compound; space group; system; functional; result; experiment
V3GaC2; #194; -; r2SCAN meta-GGA; "crystallographic density D_x 6.31 g/cm³; formation energy ΔE_cp relative to the most competing phases -4 meV/atom; E_coh per atom 5.95 eV atom⁻¹; density of states at the Fermi level 0.57 per eV per atom"; -
Ni9IrPt2; #12; -; r2SCAN meta-GGA; "crystallographic density D_x 13.04 g/cm³; formation energy ΔE_cp relative to the most competing phases 5 meV/atom; E_coh per atom 5.09 eV atom⁻¹; density of states at the Fermi level 1.03 per eV per atom"; -
Nb3Ir2B4; #71; -; r2SCAN meta-GGA; "crystallographic density D_x 11.46 g/cm³; formation energy ΔE_cp relative to the most competing phases 79 meV/atom; E_coh per atom 7.16 eV atom⁻¹; density of states at the Fermi level 0.44 per eV per atom"; -
wurtzite MgSe; -; -; r²SCAN+rVV10; "crystallographic density D_x 3.29 g/cm³; formation energy ΔE_cp relative to the most competing phases 19 meV/atom; E_coh per atom 3.71 eV atom⁻¹"; "MgSe (cubic): density = 4.2 g/cm³; MgSe (phase not stated): cohesive energy = 662 kJ/mol, or 3.43 eV per atom (heats of formation)"
Ni10Cu8O; #164; -; r2SCAN meta-GGA; "crystallographic density D_x 8.86 g/cm³; formation energy ΔE_cp relative to the most competing phases 104 meV/atom; E_coh per atom 4.26 eV atom⁻¹; density of states at the Fermi level 0.83 per eV per atom"; -
MgPd2Pb; #225; -; r2SCAN meta-GGA; "crystallographic density D_x 10.39 g/cm³; formation energy ΔE_cp relative to the most competing phases 38 meV/atom; E_coh per atom 3.65 eV atom⁻¹; density of states at the Fermi level 0.40 per eV per atom"; -
BaSr9Be4Ti2N12; #129; -; r2SCAN meta-GGA; "crystallographic density D_x 4.33 g/cm³; formation energy ΔE_cp relative to the most competing phases 27 meV/atom"; -
Na2CrO4; #70; -; r2SCAN meta-GGA; "crystallographic density D_x 2.82 g/cm³; formation energy ΔE_cp relative to the most competing phases -130 meV/atom; E_coh per atom 4.49 eV atom⁻¹"; "Na2CrO4 (Cmcm): cohesive energy = 2950.1 kJ/mol, or 4.368 eV per atom (enthalpy of atomisation at 298 K); Na2CrO4 (orthorhombic, Cmcm): density = 2.723 g/cm³ (298 K)"
YSbSi2As8Te6; #2; -; r2SCAN meta-GGA; "crystallographic density D_x 4.59 g/cm³; formation energy ΔE_cp relative to the most competing phases 7 meV/atom; E_coh per atom 3.21 eV atom⁻¹"; -
RbSbS3; #29; -; r²SCAN+rVV10; "crystallographic density D_x 3.44 g/cm³; formation energy ΔE_cp relative to the most competing phases 41 meV/atom; E_coh per atom 3.23 eV atom⁻¹"; -
CeNi2Cu3; #191; -; GGA-PBEsol; "crystallographic density D_x 8.97 g/cm³; formation energy ΔE_cp relative to the most competing phases 3 meV/atom; density of states at the Fermi level 1.04 per eV per atom"; -
CoNiSb2; #164; -; r2SCAN meta-GGA; "crystallographic density D_x 8.90 g/cm³; E_coh per atom 3.76 eV atom⁻¹; density of states at the Fermi level 0.475 per eV per atom"; -
MgRu30Zn4Si; P-1; -; r2SCAN meta-GGA; "crystallographic density D_x 11.37 g/cm³; formation energy ΔE_cp relative to the most competing phases 57 meV/atom; E_coh per atom 5.61 eV atom⁻¹; density of states at the Fermi level 0.73 per eV per atom"; -
Be2Al6O11; #15; -; r2SCAN meta-GGA; "crystallographic density D_x 3.64 g/cm³; E_coh per atom 6.35 eV atom⁻¹"; -
Ag3Ga2Te5; #44; -; r2SCAN meta-GGA; "crystallographic density D_x 5.96 g/cm³; formation energy ΔE_cp relative to the most competing phases 30 meV/atom; E_coh per atom 2.82 eV atom⁻¹; density of states at the Fermi level 0.37 per eV per atom"; -
Hf3Pb2C2; #187; -; r2SCAN meta-GGA; "crystallographic density D_x 12.61 g/cm³; formation energy ΔE_cp relative to the most competing phases 23 meV/atom; E_coh per atom 6.44 eV atom⁻¹; density of states at the Fermi level 0.25 per eV per atom"; -
LiMgHf2B5; #164; -; r2SCAN meta-GGA; "crystallographic density D_x 6.93 g/cm³; formation energy ΔE_cp relative to the most competing phases 10 meV/atom; E_coh per atom 5.97 eV atom⁻¹; density of states at the Fermi level 0.12 per eV per atom"; -
Pd2PtAs6; #61; without spin polarization; r²SCAN+rVV10; "crystallographic density D_x 8.79 g/cm³; E_coh per atom 4.15 eV atom⁻¹; density of states at the Fermi level 0.039 per eV per atom"; -
ZnUO4; #65; -; r2SCAN meta-GGA; "crystallographic density D_x 8.13 g/cm³; E_coh per atom 5.76 eV atom⁻¹"; -
ScHf3N4; #221; -; r2SCAN meta-GGA; "crystallographic density D_x 11.49 g/cm³; formation energy ΔE_cp relative to the most competing phases 7 meV/atom; E_coh per atom 7.29 eV atom⁻¹; density of states at the Fermi level 0.26 per eV per atom"; -
LiAg2SbS4; #82; -; r²SCAN+rVV10; "crystallographic density D_x 4.29 g/cm³; formation energy ΔE_cp relative to the most competing phases 22 meV/atom; E_coh per atom 3.32 eV atom⁻¹"; -
CsIn4As3Se2; #15; -; r²SCAN+rVV10; "crystallographic density D_x 5.18 g/cm³; formation energy ΔE_cp relative to the most competing phases 28 meV/atom; E_coh per atom 3.25 eV atom⁻¹"; -
Mn2Co; #139; -; r2SCAN meta-GGA; "crystallographic density D_x 7.43 g/cm³; formation energy ΔE_cp relative to the most competing phases -81 meV/atom; E_coh per atom 3.94 eV atom⁻¹; density of states at the Fermi level 0.15 per eV per atom"; -
Y4Al4O11; #1; -; r2SCAN meta-GGA; "crystallographic density D_x 5.23 g/cm³; formation energy ΔE_cp relative to the most competing phases 82 meV/atom; E_coh per atom 6.72 eV atom⁻¹"; -
Sr4GeTe2; #62; without spin polarization; r²SCAN+rVV10; "crystallographic density D_x 4.41 g/cm³; E_coh per atom 3.74 eV atom⁻¹"; -
Li7Pt2Bi3; #164; -; r²SCAN+D4; "crystallographic density D_x 8.49 g/cm³; formation energy ΔE_cp relative to the most competing phases 51 meV/atom; density of states at the Fermi level 0.27 per eV per atom"; -
Nb2Mo2O11; #18; -; r2SCAN meta-GGA; "crystallographic density D_x 4.34 g/cm³; formation energy ΔE_cp relative to the most competing phases 15 meV/atom; E_coh per atom 6.13 eV atom⁻¹"; -
Sc2CSe; #166; -; r2SCAN meta-GGA; "crystallographic density D_x 4.60 g/cm³; formation energy ΔE_cp relative to the most competing phases 7 meV/atom; E_coh per atom 5.93 eV atom⁻¹; density of states at the Fermi level 0.05 per eV per atom"; -
GdSc15O24; #148; -; r2SCAN meta-GGA; "crystallographic density D_x 4.17 g/cm³; formation energy ΔE_cp relative to the most competing phases 14 meV/atom; E_coh per atom 7.15 eV atom⁻¹"; -
Fe5Pd3; #12; -; r2SCAN meta-GGA; "crystallographic density D_x 9.33 g/cm³; formation energy ΔE_cp relative to the most competing phases 42 meV/atom; E_coh per atom 4.51 eV atom⁻¹; density of states at the Fermi level 0.59 per eV per atom"; -
La2Mn3O9; P-3c1; -; r2SCAN meta-GGA; "crystallographic density D_x 6.11 g/cm³; formation energy ΔE_cp relative to the most competing phases 65 meV/atom; E_coh per atom 5.71 eV atom⁻¹"; -
ZnGe8N10; R-3; -; r2SCAN meta-GGA; "crystallographic density D_x 4.91 g/cm³; formation energy ΔE_cp relative to the most competing phases 157 meV/atom; E_coh per atom 4.27 eV atom⁻¹"; -